Calculated properties

Crystal	Space group	System	Functional	Remark	Result
LaGeSbO6	P312, trigonal	-	r2SCAN	-	magnetization M 0.00 μB/atom
CaCoN	P42/mmc	(001) surface	r2SCAN	-	surface energy per unit area 1.37 J m-2
MgHgCd2S4	Pmn21	carriers: holes, per-atom: 0.1	r2SCAN	-	superconducting Tc at 0.1 holes/atom (r2SCAN) 0.0 K; superconducting Tc from an anisotropic r2SCAN calculation at a hole concentration of 0.1 per atom 0.0 K; e-ph coupling parameter for 0.1 doped holes per atom using the r²SCAN functional 0.24; r2SCAN ωln for hole doping of 0.1 per atom 7.7 meV
AsN9	P21/c, monoclinic	-	HSE06	-	computed energy band gap 4.83 eV
YSc3Ni4	R-3m, rhombohedral	-	r2SCAN	-	square root of the Fermi-surface average of v_F² 4.52 10⁵ m/s; ħω_p,a 4.76 eV; b-axis plasma energy ħω_p 4.76 eV; ωp,c 4.42 eV
CaAl2P2	P63/mmc, hexagonal	-	r2SCAN	-	magnetization M 0.00 μB/atom
delafossite CuFeO2	R-3m, rhombohedral	temperature: 300	HSE06	-	Γ_4ph/Γ_total of heat-carrying modes (300 K, BTE, HSE06) 10.5 %; Λ50 at 300 K (phonon BTE, HSE06) 125.9 nm
HfSnO4	Cmmm, orthorhombic	-	r2SCAN	-	modulus of rigidity (G) 104 GPa; Young's modulus 268 GPa
Pt4Ag7	Cm	-	r2SCAN	-	modulus of rigidity (G) 45 GPa; Young's modulus 122 GPa
Sc2Se2S	C2/m, monoclinic	-	r2SCAN	-	E_form -2.04 eV atom⁻¹
Hf3GaO	Cmcm, orthorhombic	-	r2SCAN	-	width of the photon-energy interval showing hyperbolic behaviour 0.00 eV; chroma C* 2; L* value 73.3; a* (redness/greenness) -2; b* value -1; minimum principal-axis plasma energy ħω_p,min 2.30 eV
(110) Ga2Si2O7 surface	C2/m, monoclinic	-	r2SCAN	-	surface energy per unit area 0.67 J m-2
CaHf(BO3)2	R-3, rhombohedral	-	HSE06	-	computed smallest direct gap 6.97 eV; computed band gap including spin-orbit coupling 6.96 eV; volumetric mass density 4.93 g/cm³; energy relative to competing phases -2 meV atom⁻¹
MgZn3Se4	I-42m	-	DD-RSH-CAM with spin-orbit coupling	-	computed difference between the lowest direct and fundamental band gaps (E_dir − Eg) in DD-RSH-CAM 0.00 eV
ErCl3	P63/mmc	-	r²SCAN+rVV10	-	volume 31.0 Å3/atom
Er4O4S3	Amm2, orthorhombic	temperature: 300	HSE06	-	c-axis κl at T = 300 K obtained by solving the BTE at the HSE06 level 3.21 W/mK
CuHg2InS4	I-4	temperature: 300	HSE06	-	lattice thermal conductivity (LTC) along the highest-LTC direction, HSE06-BTE, 300 K 1.72 W/mK; average isotopically pure lattice thermal conductivity at 300 K (BTE, HSE06) 1.70 W/mK; Γ_4ph/Γ_total of heat-carrying modes (300 K, BTE, HSE06) 27.8 %; Λ50 at 300 K (phonon BTE, HSE06) 67.2 nm; HSE06 lattice thermal conductivity in the a direction at 300 K from the phonon BTE 1.72 W/mK; κph,b (300 K, HSE06 BTE) 1.72 W/mK
Y2CTe	R-3m, rhombohedral	-	r2SCAN	-	E_form -1.09 eV atom⁻¹
HgCrTeO6	P312, trigonal	-	r2SCAN	-	largest local moment 1.66 Bohr magnetons; spontaneous magnetization 0.21 T; energy advantage of parallel spin alignment over the best alternative arrangement 3 meV per magnetic atom
LiNbO3-type ZnSnO3	R3c	-	HSE06	-	low-frequency dielectric constant 15.8
Hg3ZnS4	P-43m	-	r²SCAN+rVV10	-	r2SCAN Boltzmann-transport lattice thermal conductivity κl along the best-conducting direction at 300 K 0.56 W/mK
HfV2O6	C2/m, monoclinic	-	HSE06	without scattering by spins	HSE06 lattice thermal conductivity in the a direction at 300 K from the phonon BTE 6.52 W/mK; κph,b (300 K, HSE06 BTE) 10.12 W/mK; c-axis κl at T = 300 K obtained by solving the BTE at the HSE06 level 7.62 W/mK; average isotopically pure lattice thermal conductivity at 300 K (BTE, HSE06) 8.03 W/mK; lattice thermal conductivity (LTC) along the highest-LTC direction, HSE06-BTE, 300 K 10.12 W/mK
Li3Zn2Sn4	P63/mmc, hexagonal	-	r²SCAN+rVV10	-	volumetric mass density 5.42 g/cm³; energy relative to competing phases -12 meV atom⁻¹; cohesive energy 2.74 eV atom⁻¹; Fermi-level density of states 0.19 per eV per atom
beta-Ga2O3	C2/m	-	Meep, on r²SCAN with the gap of HSE06	-	WGP extinction ratio at λ = 193 nm 7.5 dB; wire-grid pass-axis transmission (193 nm) 63 %